Calculated properties

1. ordered Hf0.5Zr0.5N [P-6m2], Ta substitutional on Hf, 8.33% Ta doping: r2SCAN+SOC DOS within ~0.4 eV of E_F 0.256 states/eV per atom
2. Ca5 Mg4 Y1 [P4/mmm]: HSE06 hybrid DFT (remark: doubtful: it includes the strain energy of another functional's geometry) ΔH_f -0.01 eV atom⁻¹
3. Ni3 Ru1 Si4 [R3], neutral vacant Si site (next to 6 Ni, 1 Ru and 6 Si), 32-atom supercell: DFT (PBEsol) DOS within ~0.4 eV of E_F 0.302 states/eV per atom
4. Cr1 F6 Ni1 [R-3], O substitutional on F, 1 of 24 replaced: r2SCAN meta-GGA calculated largest gap near E_F 0.769 eV, calculated HOMO-LUMO gap 0.284 eV
5. Na1 O1 [C2/m]: r2SCAN meta-GGA calculated electronic band gap 2.68 eV
6. InGa3Te3Se [P3m1], S substituting for Se, 1 in 4: BEEF-vdW calculated largest gap near E_F 0.557 eV, calculated HOMO-LUMO gap 0.557 eV
7. As1 Rh1 Te1 [P213]: HSE06 hybrid DFT VRH shear modulus G 90.19 GPa, polycrystalline Young's modulus (Hill) 221.8 GPa, c11 292.8 GPa, c12 58.54 GPa, c44 75.64 GPa, polycrystalline Poisson's ratio ν (Hill average) 0.230
8. Sc3In2Se6 [C2/m], (010) surface, 11.5 Å film: HSE06 hybrid DFT workfunction 5.09 eV
9. ordered PbS0.75Se0.25 [Pmmm], Cl substitutional on Se, 1 of 4 replaced: rVV10 (remark: doubtful) energy of substitution -0.56 eV
10. Ga4 Pd4 Y3 [C2/m], neutral vacant Pd site (6-fold site), 33-atom cell, μ_i = μ_i(pure element): DFT (PBEsol) energy of formation 2.09 eV
11. Hf2 Te6 V1 [C2/m], ultrathin sheet, layer count 2: HSE06+D3(BJ) (remark: doubtful) DOS within ~0.2 eV of E_F 0.165 states/eV per atom
12. Al1 Ir1 Sc2 [P4/mmm], neutral Sc antisite on the Al site, 32-atom cell, μ_i = μ_i(pure element): DFT (PBEsol) energy of formation 1.64 eV